[PBEsol] YScGa₆Al₄N₁₂ (C2) (remark: doubtful: it relaxed to a cell whose proportions differ from the given one's by over 8%): formation energy = -1.01 eV/atom